Computed values

| crystal | space group | case | method | remark | result | experimental value |
|---|---|---|---|---|---|---|
| intermetallic BaAu<sub>5</sub> | P6/mmm | - | r2SCAN+rVV10 | doubtful | near-Fermi-level density of states (DOS, window half-width ≈ 0.2 eV) 0.399 states/eV per atom | - |
| BiFeO<sub>3</sub> (bismuth ferrite) | R3c | - | GGA-PBEsol | not the ground state | near-Fermi-level density of states (DOS, window half-width ≈ 0.2 eV) 0.619 states/eV per atom; spin polarization near the Fermi level -64.72 %; largest local magnetic moment (spin contribution) 2.795 μB | ordered moment 3.7 μB (perovskite, for Fe, neutron diffraction) |
| Pt3Ge | I4/mcm | - | revTPSS | doubtful: the average over energy may be far from the value at the Fermi level itself, and can even change the other way | near-Fermi-level density of states (DOS, window half-width ≈ 0.2 eV) 0.261 states/eV per atom | - |
| Cs2LiMnCl6 | Fm-3m | - | GGA-PBEsol | - | near-Fermi-level density of states (DOS, window half-width ≈ 0.2 eV) 0.327 states/eV per atom; spin polarization near the Fermi level 100 %; largest local magnetic moment (spin contribution) 3.664 μB | - |
| intermetallic NiCuAl<sub>4</sub> | P3m1 | -3% isotropic strain within the (10-10) plane | LDA | - | near-Fermi-level density of states (DOS, window half-width ≈ 0.2 eV) 0.338 states/eV per atom | - |
| hafnium tantalum selenide (HfTa<sub>2</sub>Se<sub>4</sub>) | C2/m | - | BEEF-vdW | - | near-Fermi-level density of states (DOS, window half-width ≈ 0.2 eV) 0.561 states/eV per atom | - |
| CCr<sub>2</sub>N<sub>4</sub>Ti<sub>2</sub>Zr | Imm2 | - | r²SCAN | - | near-Fermi-level density of states (DOS, window half-width ≈ 0.2 eV) 0.296 states/eV per atom; spin polarization near the Fermi level -7.83 %; largest local magnetic moment (spin contribution) 2.720 μB | - |
| potassium copper sulfide (KCu<sub>4</sub>S<sub>3</sub>) | P4/mmm | - | LDA | - | near-Fermi-level density of states (DOS, window half-width ≈ 0.2 eV) 0.482 states/eV per atom | - |
| Nb6MnMg | Pm-3 | -2.4% uniaxial strain along [111], other dimensions held | r2SCAN+SOC | - | near-Fermi-level density of states (DOS, window half-width ≈ 0.2 eV) 0.675 states/eV per atom; ΔE vs. the undeformed cell 6.690 meV per atom; uniaxial stress σ (positive in tension) -5.256 GPa | - |
| zirconium tantalum nitride (Zr<sub>4</sub>TaN<sub>4</sub>) | I4/m | +1% isotropic strain within the (001) plane | BEEF-vdW | - | near-Fermi-level density of states (DOS, window half-width ≈ 0.2 eV) 0.342 states/eV per atom; ΔE vs. the undeformed cell 4.230 meV per atom; mean biaxial stress (tension positive) 5.200 GPa | - |
| intermetallic HfTiNbGa | P4mm | cell parameters taken from HfTiNbSn | LDA | - | near-Fermi-level density of states (DOS, window half-width ≈ 0.2 eV) 1.140 states/eV per atom; mean carrier speed at the Fermi energy 3.023 10⁵ m/s | - |
| Hf<sub>2</sub>Se<sub>4</sub>Te<sub>2</sub>Zr | P-3m1 | under biaxial strain of +1.5% in the (0001) plane, other dimensions fixed | rev-vdW-DF2 | - | near-Fermi-level density of states (DOS, window half-width ≈ 0.2 eV) 0.185 states/eV per atom; ΔE vs. the undeformed cell 4.326 meV per atom; mean biaxial stress (tension positive) 1.698 GPa | - |
| MnFePdNi | P2/m | - | WC | not the ground state | near-Fermi-level density of states (DOS, window half-width ≈ 0.2 eV) 0.861 states/eV per atom; mean carrier speed at the Fermi energy 3.172 10⁵ m/s; spin polarization near the Fermi level -43.76 %; largest local magnetic moment (spin contribution) 3.322 μB | - |
| YAu4Ga | Cmmm | on the lattice of YCu4Ga | rMS-RPBEl | - | near-Fermi-level density of states (DOS, window half-width ≈ 0.2 eV) 0.437 states/eV per atom | - |
| Sr2Ru2CP2 | C2/m | on the lattice of Sr2Fe2CP2 | MS-B86bl | - | near-Fermi-level density of states (DOS, window half-width ≈ 0.2 eV) 0.441 states/eV per atom | - |
| intermetallic Sr<sub>2</sub>RhZn | P2<sub>1</sub>/m | - | r²SCAN | - | near-Fermi-level density of states (DOS, window half-width ≈ 0.2 eV) 0.416 states/eV per atom; ΔE (vs. R3m phase) 34.33 meV per atom | - |
| 1T-niobium diselenide | - | shear strain of +3% between the [0001] and [11-20] directions | rev-vdW-DF2 | - | near-Fermi-level density of states (DOS, window half-width ≈ 0.2 eV) 0.581 states/eV per atom; mean carrier speed at the Fermi energy 4.803 10⁵ m/s; ΔE vs. the undeformed cell 1.204 meV per atom; shear stress 0.596 GPa | - |
| intermetallic CaAu<sub>2</sub>Sn<sub>7</sub> | I4/mmm | +1.5% strain applied along the [001] axis | MS0 | - | near-Fermi-level density of states (DOS, window half-width ≈ 0.2 eV) 0.406 states/eV per atom | - |
| titanium molybdenum nitride (TiMoN) | I4<sub>1</sub>md | +2% strain applied along the [110] axis | GGA-PBEsol | - | near-Fermi-level density of states (DOS, window half-width ≈ 0.2 eV) 0.814 states/eV per atom; ΔE vs. the undeformed cell 3.875 meV per atom; uniaxial stress σ (positive in tension) 5.511 GPa | - |
| intermetallic Pd<sub>2</sub>Cu<sub>3</sub>Au<sub>3</sub> | P2/m | - | WC+SOC | - | near-Fermi-level density of states (DOS, window half-width ≈ 0.2 eV) 0.441 states/eV per atom | - |
| intermetallic BaPtCdGa<sub>2</sub> | I-4m2 | -2.25% axial strain along [110] at fixed cross-section | SCAN | - | near-Fermi-level density of states (DOS, window half-width ≈ 0.2 eV) 0.608 states/eV per atom | - |
| niobium ruthenium carbide (NbRu<sub>5</sub>C<sub>4</sub>) | P4/mmm | - | LDA | doubtful | near-Fermi-level density of states (DOS, window half-width ≈ 0.2 eV) 0.619 states/eV per atom | - |
| intermetallic LaNiBi | P6<sub>3</sub>/mmc | - | rMS-RPBEl | - | near-Fermi-level density of states (DOS, window half-width ≈ 0.2 eV) 0.473 states/eV per atom | - |
| intermetallic Mg<sub>2</sub>Ag<sub>3</sub>Cd<sub>3</sub> | P-6m2 | - | r2SCAN+rVV10 | - | near-Fermi-level density of states (DOS, window half-width ≈ 0.2 eV) 0.297 states/eV per atom | - |
| C<sub>2</sub>N<sub>2</sub>NbTi<sub>3</sub> | R3m | -4.5% strain applied along the [11-20] axis | rev-vdW-DF2 | - | near-Fermi-level density of states (DOS, window half-width ≈ 0.2 eV) 0.372 states/eV per atom | - |
| Ba<sub>2</sub>CMo<sub>2</sub>O<sub>5</sub> | P4/mmm | - | LDA | - | near-Fermi-level density of states (DOS, window half-width ≈ 0.2 eV) 0.294 states/eV per atom | - |
| Co2Ni | C2/m | - | GGA-PBEsol | - | near-Fermi-level density of states (DOS, window half-width ≈ 0.2 eV) 1.089 states/eV per atom; spin polarization near the Fermi level -72.43 %; largest local magnetic moment (spin contribution) 1.651 μB | - |
| hafnium tin selenide (HfSnSe<sub>4</sub>) | C2/m | - | LDA | doubtful | near-Fermi-level density of states (DOS, window half-width ≈ 0.2 eV) 0.311 states/eV per atom | - |
| intermetallic Pd<sub>4</sub>Au<sub>5</sub> | I4/mmm | - | LDA | - | near-Fermi-level density of states (DOS, window half-width ≈ 0.2 eV) 0.550 states/eV per atom | - |
| CuO<sub>2</sub> (copper peroxide) | R-3m | - | r2SCAN+D3(BJ) | - | near-Fermi-level density of states (DOS, window half-width ≈ 0.2 eV) 0.892 states/eV per atom; mean carrier speed at the Fermi energy 2.260 10⁵ m/s; ΔE (vs. Cmcm phase) -8.66 meV per atom | - |
| intermetallic CuInNiSn<sub>2</sub> | P3m1 | - | HSE | - | near-Fermi-level density of states (DOS, window half-width ≈ 0.2 eV) 0.306 states/eV per atom | - |
| intermetallic NiAuAg<sub>4</sub> | P4/mmm | - | GGA-PBEsol | - | near-Fermi-level density of states (DOS, window half-width ≈ 0.2 eV) 0.507 states/eV per atom | - |